Simulation summary

| Formula | Space group | Case | Functional | Remark | Result |
|---|---|---|---|---|---|
| gas-phase ligand exchange Ir(cod)Cp + AlCl3 → Ir(cod)Cl + AlCpCl2 | - | cod: 1,5-cyclooctadiene | ωB97X-D3(BJ) | - | length of the reacting Ir–C bond in the first reactant 2.19 Å; MBO(Ir–C) for the reacting bond in the first reactant 1.99; Ir partial charge in the first reactant (Hirshfeld scheme) 0.19 e; length of the aluminum–chlorine bond that reacts in the second reactant 2.07 Å; second-reactant Mayer bond order for the Al–Cl bond that undergoes reaction 1.27; q_Hirshfeld(Al) in reactant 2 0.54 e |
| α-Al₂O₃ | R3̄c | C(Al)–F(O) complex, charge +3, spin 1/2, about C1 symmetry, nucleus: F with 2 Al at 1.86 to 1.87 Å, part of the defect, 2.78 Å from the atom with the most spin | DD-PBE0 on HSE06 geometries | - | isotropic part of the fluorine-19 hyperfine coupling -4.26 MHz; axial component b of the fluorine-19 hyperfine interaction (A∥ = a_iso + 2b) 2.84 MHz; local spin population from Voronoi analysis -0.001 electrons |
| tetragonal Ru₂Al₃ | I4/mmm | point defect Au(Ru) | RPBE on r2SCAN geometries | not checked against measurements | Au impurity formation energy, referenced to bulk Au and bulk Ru 0.69 eV |
| SiH₂Cl₂* dissociation to SiH₂Cl* + Cl* over I-precovered (5.9 nm⁻²), Si-terminated C54-TiSi₂(111) | - | slab area 1.36 × 10⁻¹⁴ cm² per cell | r2SCAN+rVV10//rev-vdW-DF2 | the same calculation in rev-vdW-DF2 missed its lab check on clean surfaces' barriers; the layer has a lower arrangement that the search missed; the surface itself rearranges; counts from the reactant's rearranged layer; the saddle is mainly another motion than the bond's breaking; it binds differently on the clean surface; the clean surface's value is doubtful | ΔE_TS relative to the clean surface (gas-phase reference for both) 1.24 eV |
| clean Ge(001)-(2×1) under −3.0% biaxial strain | - | neutral Pb atom on Ge's site, slab model with a 1.20 nm² lateral cell | RPBE//r2SCAN+rVV10 | r2SCAN+rVV10 missed its lab check; includes a rearrangement of the surface | E(layer 2) − E(layer 9) -0.69 eV; ΔE(9→3) under a dimer row, negative when favorable -0.41 eV; segregation energy from the ninth to the fourth atomic layer (under a dimer row), negative if favourable -0.15 eV |
| amorphous In-Ga oxide (In:Ga = 1:2) | - | O atom (neighbours Ga at 1.82 Å (which has 4 O), Ga at 1.87 Å (4 O), In at 2.14 Å (5 O)), defect-free, quenched sample 7, 1 eV broadening, energy scale calibrated to ZnO's measured peak | r2SCAN with a full core hole | not checked against measurements; a learned potential made the glass | peak absorption cross section at the oxygen K edge (1st peak out of 4) 0.97 Mb; absolute height of the 2nd of 4 peaks in the oxygen K-edge absorption spectrum 1.08 Mb; O K-edge absorption cross section at the 3rd of 4 peaks 0.95 Mb; O K-edge NEXAFS peak height (absolute cross section, 4th of 4 peaks) 0.63 Mb |
| missing O atom with N added, near the boundary of amorphous HfO₂ on amorphous In₂O₃ | - | depth in a-In₂O₃ = 1.3 Å, relative to interface 1 | DFT (r2SCAN) | one site in one model; a nearby site is lower; a lower state of another sort isn't counted; a lower structure may be missing; the defect moves or rebonds away from this site; includes a wider rearrangement of the stack; an unsure charge correction; not checked against measurements | detachment energy of nitrogen as a free atom when the Fermi level lies at the conduction band edge of amorphous In₂O₃ 3.33 eV |
| the product complex of the gas-phase abstraction Ni(tmeda)Cl2 + NH2 → Ni(CH3N(CH3)CH2CHN(CH3)CH3)Cl2 + NH3 | - | doublet; tmeda: tetramethylethylenediamine | r2SCAN-D4//ωB97X-D3(BJ) | not checked against measurements; spin-contaminated | enthalpy relative to the separated reactants at 298 K -152.8 kJ/mol |
| hydrogenated amorphous silicon-carbon alloy (a-SiC:H) with 42 at.% H (model composition Si₄₀C₄₄H₆₀) | - | reaction Si-H + H2S → Si-SH + H2 of one molecule with one Si-H bond, representative Si–H bond (1.48 Å) at an Si with 1 H, 1 C and 2 Si neighbours, the leaving H having 1 Si neighbours | r2SCAN+rVV10 | the glass is a bond-switching model | ZPE correction to the energy of the unreacted molecule next to the bond (relative to the free gas and bare glass) 0.07 eV; ΔE_ZPE at the TS (vs. free gas + empty glass) 0.00 eV; ΔZPE of reaction (free gas + empty glass → reacted glass + gas-phase by-product) -0.10 eV |
| bare amorphous InGaZnO4 | - | Cl atom (bonded to Ta, and to Zn of the surface) of intact adsorbed TaCl5, coverage 0.86 per nm² | r2SCAN ΔSCF on r2SCAN+rVV10 geometries | not checked against measurements; one small patch, and a learned potential made the glass; partly dissociated, with a bond stretched by over 18%; a bond of the surface opens | Cl 2p3/2 CLS relative to gas-phase TaCl₅ (Cl bonded to Ta, averaged over 5 atoms) -0.94 eV; ΔE_IS(Cl 2p3/2) relative to Cl bonded to Ta in gaseous TaCl₅, averaged over 5 such Cl atoms 0.08 eV; core-hole screening (final-state) term of the Cl 2p3/2 shift relative to Cl bonded to Ta in gaseous TaCl₅, a 5-atom average -1.02 eV |
| oxygen vacancy (V_O) in amorphous indium silicon oxide with In:Si = 5:1 | - | 12 sites averaged, 2 In and 1 Si around the O site, E_F at the conduction band minimum, chemical potential referenced to ½O₂ | hybrid DFT (HSE06) | a learned potential made the glass; not checked against measurements; some of its traps are shallow in r2SCAN, and may ionise in a larger cell | energy required to form the defect in charge state 0 4.25 eV |
| amorphous GaZnO_x (Ga/Zn = 1/1) | - | O atom (bonded to 2 Ga and 1 Zn at 1.86 to 1.87 Å), melt-quench model no. 6, without defects | LAK on r2SCAN geometries | such values missed their lab check; a learned potential made the glass | ¹⁷O NMR quadrupolar coupling parameter C_Q 4.76 MHz |
| TiN(001)/amorphous Ta₂O₅/TiN(001) with an excess of 5.2 O atoms nm⁻² | - | O vacancy (1.9 Å into the amorphous Ta2O5 from the electrode's outer plane; nearest its centre are O at 1.8 Å, Ti at 2.2 Å and Ta at 2.4 Å) in a stack | PBEsol on r2SCAN geometries | atoms' shifts narrowly missed their lab check; one small model of the interface; a lower structure may be missing | initial-state contribution to the defect-induced O 1s binding-energy shift of an atom 1.8 Å from the defect's center 0.38 eV; initial-state contribution to the defect-induced Ti 2p binding-energy shift of an atom 2.2 Å from the defect's center 0.02 eV; initial-state contribution to the defect-induced Ta 4f binding-energy shift of an atom 2.4 Å from the defect's center -0.02 eV; initial-state contribution to the defect-induced N 1s binding-energy shift of an atom 2.4 Å from the defect's center 0.37 eV; initial-state contribution to the defect-induced N 1s binding-energy shift of an atom 2.9 Å from the defect's center 0.19 eV; initial-state ΔBE(O 1s) due to the defect (single atom, lower ΔBE of 2 site types 3.0 Å from defect center) 0.02 eV |
| amorphous InZnO_x (In/Zn = 1/1) | - | O atom (bonded to 4 Zn; 3.41 Å from the defect) at interstitial H (charge -1; as a hydroxyl; nearest metals Zn at 2.4 Å, Zn at 2.5 Å, Zn at 2.6 Å, Zn at 2.8 Å and In at 3.3 Å) | LAK on r2SCAN geometries | such values missed their lab check; a learned potential made the glass; it may ionize in a larger cell; metals trap two of the electrons, and in HSE06 such forms are almost never as stable as charge +1 | ¹⁷O NMR quadrupolar coupling parameter C_Q 1.94 MHz |
| the gas-phase ligand exchange Co(CH2CHCH2)(CO)3 + SiH(CH3)3 → CoH(CO)3 + Si(CH2CHCH2)(CH3)3 | - | - | transition-state theory with Eckart tunneling on PBE0-D3(BJ)//ωB97X-D3(BJ) | not checked against measurements | log₁₀ of the second-order rate constant (cm³ molecule⁻¹ s⁻¹) in the infinite-pressure limit at 100 °C -34.1; log₁₀ of the second-order rate constant (cm³ molecule⁻¹ s⁻¹) in the infinite-pressure limit at 200 °C -30.2; log₁₀ of the second-order rate constant (cm³ molecule⁻¹ s⁻¹) in the infinite-pressure limit at 300 °C -27.6; log₁₀ of the second-order rate constant (cm³ molecule⁻¹ s⁻¹) in the infinite-pressure limit at 400 °C -25.7 |
| InP | - | O(P)–Va(In) complex, defect charge -2, point group C3v | PBEsol at r2SCAN's lattice | the cell may be too small | average distance between the defect O and its 3 neighbouring In atoms in a supercell of 64 lattice sites sampled at a single k-point 2.190 Å |
| MgO | Fm-3m | Ga on Mg's site next to a vacancy of Mg, in its lowest form at each charge | HSEsol | not checked against measurements | trace of the relaxation volume tensor for q = +1, E_F at the VBM 0.4 Å³; relaxation volume in charge state +1 with the Fermi level at the conduction band minimum 10.6 Å³ |
| wurtzite BeO with Zn on 4.17% of the cation sites | - | stress-free, one quasi-random Be46Zn2O48 cell, lowest unconstrained path found for polarization reversal in 48 formula units | r2SCAN+rVV10 | - | volume per cation at the transition state 14.27 Å³; c/a ratio at the saddle point 1.645; calculated band gap (at the transition state) 7.09 eV |
| bare SnO₂(110) in the rutile structure | - | band of the Hf-Cl stretch of Cl bonded to Hf (one mode per cell) at the reacting site after the step HfCl4 → HfCl3* + Cl*, computational cell 1.3 nm² in area | rev-vdW-DF2 | not checked against measurements; the product may have lower forms | per-cell infrared absorption intensity for light polarized normal to the surface 31 km/mol |
| dissociation of adsorbed HCOOH into adsorbed CHOH and O on CO-precovered Ru(101̄5) (8.9 CO per nm²) | - | slab area 1.35 × 10⁻¹⁴ cm² per cell | optB88-vdW//rev-vdW-DF2 | the same calculation in rev-vdW-DF2 missed its lab check on clean surfaces' barriers; the layer rearranges into a higher form than its reference, and a lower one may exist; the barrier may be too high, as the path starts above the reactants' lowest state; the search may have missed a lower arrangement of the layer | intrinsic activation energy of the surface step, from the adsorbed reactant 1.43 eV; E_TS − E(separately adsorbed products) 1.05 eV |
| gaseous BMe2(NHtBu) | - | name: (tert-butylamino)dimethylborane | CCSD(T)//ωB97X-D3(BJ) | not checked against measurements | AIE 8.71 eV |
| α-cristobalite SiO₂(101) with a trimethylsiloxy grafting density of 2.4 nm⁻² and 2.4 OH groups per nm² | - | band of the antisymmetric Si-C stretch of CH3 bonded to Si (mixed with the rock of CH3 bonded to Si; motion of the slab's own bonds; one mode per cell) at the reacting site before the step O-H* + HfCl4 → O-HfCl3* + HCl, computational cell 1.6 nm² in area | rev-vdW-DF2 | such values missed their lab check in r2SCAN+rVV10; one of several forms of this termination; less sure, as it couples to atoms that were held | harmonic wavenumber 776 cm^-1 |
| Si0.5Ge0.5(100)-(2×1), with one Cl on each dimer atom | - | N atom (in C8H24HfN4; bonded to 2 C and Hf, and to Si of the surface) of reacted Hf(NMe2)4 (turned into C8H24ClHfN4 (with Cl from the slab, on Si)), coverage 0.82 per nm² | HSE06 ΔSCF on r2SCAN+rVV10 geometries | not checked against measurements; one random arrangement of the alloy; other products may be lower | N 1s XPS chemical shift vs. N bonded to 2 C and one Hf in gaseous tetrakis(dimethylamido)hafnium 1.54 eV |
| elementary step SiH₃Cl* → SiH₃* + Cl* on the Co/Si-terminated CoSi(100) surface precovered by 3.2 Me-amd nm⁻² | - | 1.56 nm² cell, Me-amd: N,N'-dimethylacetamidinate | harmonic transition-state theory on r2SCAN+rVV10//rev-vdW-DF2 | the same calculation in rev-vdW-DF2 missed its lab check on clean surfaces' barriers; the surface itself rearranges; the layer rearranges into a higher form than its reference, and a lower one may exist; it may split as it lands; the layer has a lower arrangement that the search missed; the slab's lower magnetic state isn't used | log10 k_fwd (s⁻¹) at 200 °C 6.5; log10 k_fwd (s⁻¹) at 300 °C 7.6; log10 k_fwd (s⁻¹) at 400 °C 8.4 |
| bulk solid phase of ZnF₂ | P42/mnm | etch reaction ZnF2(s) + 2 N2H4(g) → ZnF2(N2H4)2(g) | HSE06-D3(BJ)//r2SCAN+rVV10 | only r2SCAN+rVV10 has a lab check's verdict | overall energy of reaction per atom etched 0.53 eV |
| amorphous InGaO_x (In/Ga = 3/1) | - | Ga atom (bonded to 4 O at 1.82 to 1.89 Å), melt-quench model no. 8, without defects | LAK on r2SCAN geometries | such values missed their lab check; a learned potential made the glass | ⁷¹Ga quadrupolar coupling constant C_Q -20.9 MHz |
| amorphous phase of In-Ga-Zn-O with 3:1:2 cation stoichiometry | - | Ga atom (neighbours O at 1.86, 1.88, 1.94 and 2.30 Å; nearest metal Ga at 2.97 Å; 1.69 Å from the defect) with the most spin in its sphere at an O vacancy with one H 2.7 Å away (charge 0; as H on metal; the missing O was bonded to 1 In, 1 Ga and 2 Zn; the metals nearest to the vacant site are Ga at 1.7 Å, In at 2.0 Å, Zn at 2.8 Å, Zn at 3.0 Å and Zn at 3.0 Å) | DFT (r2SCAN) | a learned potential made the glass; it may ionize in a larger cell; this form is never the stable one in HSE06 | local s spin magnetization inside the PAW sphere 0.094 electrons; on-site p spin magnetisation within the PAW radius 0.099 electrons; d spin density integrated over the atom's PAW sphere 0.008 electrons |
| Sn-for-Ga substitution near the interface of a-SiO₂ capping a-InGaZnO₄ (model 2) | - | 3.5 Å from interface 1 in a-InGaZnO₄, coordinated by 4 O | HISS | one site in one model; shallow levels aren't counted | stable defect charge from VBM to CBM of amorphous InGaZnO₄ 1 e |
| gas-phase ion-pair formation e⁻ + Pt(CO)2(NCMe) → Pt(CO)(NCMe)⁻ (rearranged) + CO⁺ + e⁻ | - | NCMe: acetonitrile | CCSD(T)//ωB97X-D3(BJ) | not checked against measurements | reaction threshold energy from thermochemistry at 0 K 14.04 eV |
| third TS in the aqueous-phase acid hydrolysis of the Si-N bond of SiF₃-N(SiH₃)₂ (a cluster model of silicon nitride) with H₃O⁺ | - | 2 further explicit waters, etchant at 1 mol/L, associative path; at this point: H transfer | ωB97M-V/SMD//B3LYP-D4 | - | Wiberg bond order between the central Si and the leaving N 0.45; IAO partial charge of the central Si 2.02 e; IAO charge on the leaving N -1.09 e |
| PtAl | P213 | free-standing 1.22 nm thick (100) film, 10 atomic layers, both faces Al/Pt-terminated and cut 0.92 Å above the next Al/Pt layer, with 4.2 F atoms/nm² adsorbed in an ordered layer on the top face, 300 K, current along the less conductive in-plane <100> axis | RPBE on rescaled r2SCAN geometries | not checked against measurements | width-normalised Sharvin conductance G_Sh/W 4.23 G₀/nm; Sharvin conductance per unit area 0.265 ×10¹⁵ S/m²; ballistic conductance per unit area relative to bulk 1.14; conductivity relative to bulk at the same constant relaxation time 0.964; ballistic conductance normalized to the clean-film value in the same crystallographic direction 0.811 |
| elementary step MoO₂Br₂* → MoOBr₂* + O* on Al-covered Mo(321) with 5.4 preadsorbed Al atoms per nm² | - | slab area 1.11 × 10⁻¹⁴ cm² per cell | rev-vdW-DF2 | this method missed its lab check on clean surfaces' barriers; it may split as it lands | intrinsic activation energy of the surface step, from the adsorbed reactant 0.38 eV |